First-principles data

LuZnAl in P-6m2 | r2SCAN meta-GGA | magnetic moment: 0.00 μB/atom
cesium mercury fluoride (Cs₄HgF₄) in I4/mmm | HSE06 hybrid DFT | theoretical direct gap Eg^dir: 3.78 eV
NiPd8Al in Cmmm | DFT (PBE) | maximum local magnetic moment: 0.69 μB | μ0M: 0.12 T | absolute spin polarisation at the Fermi level: 30 % | energetic preference for ferromagnetism over the lowest-lying alternative ordering: 4 meV per magnetic atom
CsIrP₂O₈ in C2/m | r²SCAN linear response | magnon bandwidth from linear-response theory: 73 meV | Curie-Weiss temperature from linear response: -251 K | spin-wave velocity vsw from linear-response theory: 51.9 km/s
sodium lutetium niobium oxide (NaLu₂NbO₆) in Pnnm | HSE06 hybrid DFT | theoretical electronic band gap: 4.93 eV
intermetallic Ni₆GaSn in P-6m2 | r²SCAN+rVV10 (remark: the magnetic order is undecided) | magnetic moment: 0.05 μB/atom
strontium chromium molybdenum oxide (Sr₂CrMoO₆) in I4/m | r²SCAN+U | calculated density: 5.77 g/cm^3 | energy above the convex hull of competing phases: -8 meV atom⁻¹
intermetallic Fe₃CoAl₂ in P-3m1 | r2SCAN meta-GGA | maximum local magnetic moment: 2.66 μB | μ0M: 1.30 T | absolute spin polarisation at the Fermi level: 48 % | energetic preference for ferromagnetism over the lowest-lying alternative ordering: 22.4 meV per magnetic atom